Calculated properties

| compound | space group | system | functional | D(E) averaged from about 0.4 eV below to about 0.4 eV above EF [states/eV per atom] |
|---|---|---|---|---|
| Zr5Ge3 | P6_3/mcm, no. 193 | Ta substitutional on Zr (15-fold site), 10% Ta substitution | rev-vdW-DF2 | 0.600 |